Computed values

[r2SCAN] orthorhombic OsB2 (space group Pmmn), +2% biaxial strain in the (001) plane: maximum distance from Os to its first-shell neighbors = 2.292 angstrom, relative change in the (001) interplanar spacing = -0.807 %